DFT-PBEsol run on RuSc3C4 (space group Immm), under biaxial strain of -3% in the (001) plane finished: longest distance from C to its first shell of neighbours = 1.412 Å, strain normal to the (001) plane = 1.808 %
DFT-PBE run on GeSi8C3 (space group Cm), uniaxial [001] strain of -1% finished: longest distance from C to its first shell of neighbours = 2.009 Å